Within Boltzmann equation in r2SCAN+rVV10, K2CdSiSe4 [Pca21] (temperature: 300) is found to have a mean width of the phonons, as a share of their frequency, in r2SCAN with dispersion forces at 300 K of 13.0 %. LuNb3O6 [P63/mcm] was studied in r2SCANh, where its theoretical least direct gap equals 2.01 eV and its density equals 7.36 g/cm³. BiGeTe3 [Cmc2_1] (temperature: 900, bands: hse06, carriers: holes, doping: 19) was studied in strained cells' stresses (r2SCAN+rVV10), where its longitudinal modulus, as AMSET was given it equals 40 GPa. Ba2SnSbN [R3m] was studied in rev-vdW-DF2, where its density equals 5.70 g/cm³ and its energy above competing phases equals 230 meV/atom. Rb4O [Pbam] (spin-orbit: if heavy) was studied in r²SCAN, where its resistivity at 300 K of a square wire 8 nm wide in r2SCAN, with any correction for spin-orbit coupling equals 33.4 μΩ cm. Within r2SCAN+rVV10, Cs2Ge2Te5 [C2/c] is found to have a volume of 41.9 Å³/atom. Ga3Ir4As3S6 [R3] was studied in r²SCAN, where its formation energy equals -0.53 eV/atom. GaSiSe [R-3m] was studied in HSE, where its theoretical band gap equals 1.56 eV. Ca2Tc6Zn7 [P31m] (spin-orbit: if heavy) was studied in anisotropic Eliashberg theory in r2SCAN, where its superconducting temperature by anisotropic Eliashberg theory in r2SCAN, with any correction for spin-orbit coupling equals 0.4 K. The (105) facet of Zr3TiO8 [I-42m] was studied in r²SCAN, where its surface energy equals 1.44 J/m2. The (11-23) facet of Be2BN [R-3m] was studied in r²SCAN, where its work function equals 3.52 eV. Within G₀W₀@PBEsol, ScHf3N4 [Pm-3m] (start: PBEsol) is found to have a lifetime of electrons at 2 eV by G0W0 from PBEsol of 7.2 fs, an inelastic mean free path of electrons at 2 eV by G0W0 from PBEsol of 6.2 nm, a lifetime of holes at 2 eV by G0W0 from PBEsol of 7.6 fs, an inelastic mean free path of holes at 2 eV by G0W0 from PBEsol of 6.9 nm and an inelastic mean free path of electrons at 5 eV by G0W0 from PBEsol of 1.1 nm.